Calculations on Co4Ir5 (Immm, no. 71) with r²SCAN yield a per-atom electron population of the occupied Co(3d) states of 7.7, a normalized first moment of the occupied Co 3d projected density of states about E_F of -2.64 eV, a per-atom electron population of the occupied Ir(5d) states of 7.9 and a normalized first moment of the occupied Ir 5d projected density of states about E_F of -3.78 eV. Calculations on YMgPd (P-62m, no. 189) with r²SCAN yield a per-atom electron population of the occupied Y(4d) states of 2.1, a normalized first moment of the occupied Y 4d projected density of states about E_F of -2.04 eV, a per-atom electron population of the occupied Pd(4d) states of 9.4 and a normalized first moment of the occupied Pd 4d projected density of states about E_F of -3.45 eV.